compound, case, method, remark, "segregation energy relative to the equivalent site in bulk TiSi2 (negative if bound), most stable site [eV]"
substitutional B on Si sites at the (113) twin boundary in C54 TiSi2, "1.4 solute atoms per square nanometre, a-axis shortest, c-axis longest", RPBE, not checked against measurements, -1.58